Calculated properties

Compound, Space group, experimental value, Functional, Remark, Formation energy [eV per atom]
α-stannous selenide, -, "formation enthalpy = -21.7 kcal/mol (298 K, hot-zone calorimetry)", rev-vdW-DF2, -, -0.5
Sr2ZrTiO6, "Fm-3m, cubic", -, GGA-PBE, -, -3.2
SnGe2Se2Te, "P3m1, trigonal", -, optB88-vdW, doubtful: it includes the strain energy of another functional's geometry, -0.3
In4PAs3, Cm, -, PET-OMat-S (machine-learned potential), -, -0.2
Sr2HfZrO6, "I4/m, tetragonal", -, SevenNet-l3i5 (machine-learned potential), -, -3.3
AuCuSn8, "C222, orthorhombic", -, LDA, doubtful: it includes the strain energy of another functional's geometry, 0.0
NaAgO, F-43m, -, MACE-MPA-0 (machine-learned potential), -, -0.6
potassium tetrathioantimonate, "I-43m, cubic", -, r²SCAN+D3(BJ), doubtful: it includes the strain energy of another functional's geometry, -1.1
HfTiZr2O8, "C222, orthorhombic", -, r²SCAN, -, -3.6
Ti3Ag, "Pm-3m, cubic", -, LDA, doubtful: it includes the strain energy of another functional's geometry, 0.1
CoNiAl2, "P2_1, monoclinic", -, vdW-DF-cx, doubtful: it includes the strain energy of another functional's geometry, -0.5
ilmenite-type ZnSnO3, R-3, -, PBE+D3(BJ), -, -1.6
Ta2TiC3, C2/m, -, PET-OMat-S (machine-learned potential), -, -0.8
spinel ZnIn2O4, Fd-3m, -, GGA-PBEsol, -, -1.6
Hf2SnSiO8, "Pmm2, orthorhombic", -, SevenNet-l3i5 (machine-learned potential), -, -2.7
HfTiNb4Mn2P4, "Pm, monoclinic", -, r²SCAN+rVV10, doubtful: it includes the strain energy of another functional's geometry, -0.9
W2Mo2Se6TeS, "P3m1, trigonal", -, optB88-vdW, -, -0.6
TaNb2C3, "Immm, orthorhombic", -, vdW-DF-cx, doubtful: it includes the strain energy of another functional's geometry, -0.7
Sn3CdZnSe5, "Cm, monoclinic", -, PET-OMat-S (machine-learned potential), -, -0.4
Cd2Zn4S3Te2Se, Cm, -, PBEsol+D3(BJ), doubtful: it includes the strain energy of another functional's geometry, -0.5
Hf3P2SeS2, "Amm2, orthorhombic", -, GGA-PBE, -, -1.1
YSc2N3, C2/m, -, RPBE, doubtful: it includes the strain energy of another functional's geometry, -1.9
In3Al2N2As3, "Cm, monoclinic", -, MACE-MPA-0 (machine-learned potential), -, -0.3
Ni2GeSi, "Pmn2_1, orthorhombic", -, PET-OMat-S (machine-learned potential), -, -0.4